Calculated properties

With r2SCAN+rVV10, we obtain for Sr6IrPt (Amm2) a colour CIELAB (L*) of 76, a colour CIELAB (a*) of -1, a colour CIELAB (b*) of 9 and a colour CIELAB (C*) of 9. Calculations on La3MgSn12 (P4/mmm) with r²SCAN yield a colour CIELAB (L*) of 89, a colour CIELAB (a*) of 0.00, a colour CIELAB (b*) of 4 and a colour CIELAB (C*) of 4. With r²SCAN, we obtain for CoFe<sub>4</sub>B<sub>2</sub>P (I4/mcm) a colour CIELAB (L*) of 77, a colour CIELAB (a*) of -1, a colour CIELAB (b*) of 4 and a colour CIELAB (C*) of 4. With r2SCAN+rVV10, we obtain for the lanthanum silver antimonide La<sub>4</sub>Ag<sub>5</sub>Sb<sub>7</sub> (I-42m) a colour CIELAB (L*) of 72, a colour CIELAB (a*) of 2, a colour CIELAB (b*) of -5 and a colour CIELAB (C*) of 5. Calculations on Sc<sub>3</sub>Au<sub>4</sub>Zn intermetallic (P4/mmm) with r²SCAN yield a colour CIELAB (L*) of 77, a colour CIELAB (a*) of -1, a colour CIELAB (b*) of 8 and a colour CIELAB (C*) of 8. With r²SCAN, we obtain for Ti<sub>3</sub>Ir<sub>2</sub>Pd intermetallic (P4/mmm) a colour CIELAB (L*) of 77, a colour CIELAB (a*) of -2, a colour CIELAB (b*) of 0.00 and a colour CIELAB (C*) of 2. With r²SCAN, we obtain for the scandium tantalum carbide ScTaC<sub>2</sub> (R-3m) a colour CIELAB (L*) of 72, a colour CIELAB (a*) of 0.00, a colour CIELAB (b*) of 3 and a colour CIELAB (C*) of 3. Calculations on the rhodium palladium germanide RhPd<sub>3</sub>Ge<sub>2</sub> (Pmc2<sub>1</sub>) with r²SCAN yield a colour CIELAB (L*) of 77, a colour CIELAB (a*) of 2, a colour CIELAB (b*) of 3 and a colour CIELAB (C*) of 3. Calculations on VCoRhGa intermetallic (F-43m) with r²SCAN yield a colour CIELAB (L*) of 82, a colour CIELAB (a*) of -5, a colour CIELAB (b*) of 0.00 and a colour CIELAB (C*) of 5. Calculations on LaPdAl<sub>4</sub> intermetallic (Cmcm) with r²SCAN yield a colour CIELAB (L*) of 82, a colour CIELAB (a*) of 0.00, a colour CIELAB (b*) of 1 and a colour CIELAB (C*) of 1. Calculations on BaCu (P63/mmc) with r2SCAN+rVV10 yield a colour CIELAB (L*) of 80, a colour CIELAB (a*) of 4, a colour CIELAB (b*) of 16 and a colour CIELAB (C*) of 16. With r2SCAN+U, we obtain for the europium copper oxide EuCuO<sub>2</sub> (R-3m) a colour CIELAB (L*) of 39, a colour CIELAB (a*) of 2, a colour CIELAB (b*) of -9 and a colour CIELAB (C*) of 9. With r²SCAN, we obtain for In2Ga2Al (P4/mbm) a colour CIELAB (L*) of 95, a colour CIELAB (a*) of 0.00, a colour CIELAB (b*) of 0.00 and a colour CIELAB (C*) of 0.00. With r²SCAN, we obtain for MgInGa<sub>2</sub> intermetallic (Pmmn) a colour CIELAB (L*) of 95, a colour CIELAB (a*) of -1, a colour CIELAB (b*) of -1 and a colour CIELAB (C*) of 1. With r²SCAN, we obtain for Au8Zn2Sn (C2/m) a colour CIELAB (L*) of 88, a colour CIELAB (a*) of 0.00, a colour CIELAB (b*) of 5 and a colour CIELAB (C*) of 5. Calculations on BaPtP (P21/c) with r2SCAN+rVV10 yield a colour CIELAB (L*) of 70, a colour CIELAB (a*) of 3, a colour CIELAB (b*) of 7 and a colour CIELAB (C*) of 8. Calculations on ZrZn11Ga (C2/m) with r²SCAN yield a colour CIELAB (L*) of 84, a colour CIELAB (a*) of -2, a colour CIELAB (b*) of -3 and a colour CIELAB (C*) of 4. With r2SCAN+rVV10, we obtain for CaSbTe2 (P4/mmm) a colour CIELAB (L*) of 81, a colour CIELAB (a*) of -2, a colour CIELAB (b*) of 13 and a colour CIELAB (C*) of 13. With r²SCAN, we obtain for TaNb2Ge (I-4) a colour CIELAB (L*) of 78, a colour CIELAB (a*) of 1, a colour CIELAB (b*) of 2 and a colour CIELAB (C*) of 2. With r²SCAN, we obtain for Y<sub>3</sub>Rh<sub>4</sub>Ga<sub>2</sub> intermetallic (C2/m) a colour CIELAB (L*) of 78, a colour CIELAB (a*) of 0.00, a colour CIELAB (b*) of 2 and a colour CIELAB (C*) of 2. With r2SCAN+rVV10, we obtain for the strontium calcium zinc germanide Sr<sub>2</sub>CaZn<sub>2</sub>Ge<sub>2</sub> (R-3m) a colour CIELAB (L*) of 77, a colour CIELAB (a*) of -5, a colour CIELAB (b*) of 4 and a colour CIELAB (C*) of 6. Calculations on Ni2AuIn (I-4m2) with r²SCAN yield a colour CIELAB (L*) of 77, a colour CIELAB (a*) of 3, a colour CIELAB (b*) of 6 and a colour CIELAB (C*) of 7. Calculations on LaPt2Zn3 (C2/m) with r²SCAN yield a colour CIELAB (L*) of 81, a colour CIELAB (a*) of 2, a colour CIELAB (b*) of 10 and a colour CIELAB (C*) of 10. With r2SCAN+rVV10, we obtain for La6Co2Pd (P-31m) a colour CIELAB (L*) of 77, a colour CIELAB (a*) of 0.00, a colour CIELAB (b*) of -5 and a colour CIELAB (C*) of 5.